Simulation summary

## gas-phase reaction SiCl2(NH2Me) → SiCl2 + MeNH2
r²SCAN-D4//PBE0-D3(BJ) results
remark: not checked against measurements
bond dissociation enthalpy at 298 K: 113.3 kJ mol⁻¹

## low-density amorphous structure of InGaZnO4 at 4.75 grams per cubic centimetre, O atom (neighbours Ga at 1.80 Å (which has 4 O), Zn at 1.90 Å (4 O), Zn at 2.01 Å (4 O); 1.72 Å from the defect) at an O vacancy (charge +2; the missing O was bonded to 1 In, 1 Ga and 1 Zn; nearest metals Zn at 1.7 Å, In at 2.3 Å, Ga at 2.3 Å, Ga at 3.3 Å and Zn at 3.5 Å)
r²SCAN with a full core hole results
remark: such values missed their lab check; a learned potential made the glass
O K-edge XAS onset shift vs. the same atom in the defect-free structure: -0.22 eV
change in oxygen K-edge X-ray absorption centroid energy from that of the same atom without the defect: -0.27 eV